Crystal, Space group, Case, Theory, Result
Ba2HfZrO6, No. 225, -, revTPSS, calculated min. direct gap 3.422 eV
PbBiFeTiO6, Imm2, -0.5% biaxial strain in the (100) plane, LDA, maximum local spin moment 4.013 μB